Computed values

clean Pt(111) surface, surface Pt atom (bonded to H and 9 Pt, and to Ge of the adsorbate; 0.1 Å above the adsorbate-free surface's top heavy atom; one of 3 alike) beside reacted GeH4 (split into GeH (on Pt) and 3 × H (on Pt)), 0.94 nm⁻² coverage by r²SCAN on r²SCAN+rVV10 geometries (remark: other products may be lower) => Bader charge of Pt (ground state) -0.18 e, Bader charge of Pt (with the core hole, counting its charge) -0.09 e